When the (110) surface of MnAu2Ga in Fm-3m (6.7 Å film) is calculated with HSE06 hybrid DFT, the computed energy gap is 0.00 eV.
When the Hg3STe2 (0 1 0) surface in Imm2, No. 44 (6.7 Å thick film) is calculated with DFT-LDA, the conduction band minimum below the vacuum level is 4.58 eV.
We ran optB88-vdW on lanthanum on the yttrium site (LaY) in YZn2Ga2 in I4/mmm, No. 139 (11.1% La-doped) (remark: doubtful: differences from other cells or methods may come from unequal k-meshes, smearings or other settings) and found that its DOS near EF (about ±0.4 eV) is 0.279 states/eV per atom.
When the neutral oxygen interstitial (O_i) in VNi14Ge in P4/mmm, No. 123 (32-atom host supercell) is calculated with DFT (PBEsol), the DOS near EF (about ±0.4 eV) is 1.382 states/eV per atom, the spin polarization near the Fermi level is -28.14 %, the total magnetization of the cell is 7.02 Bohr magnetons and the maximum atom-resolved spin moment is 0.483 Bohr magnetons.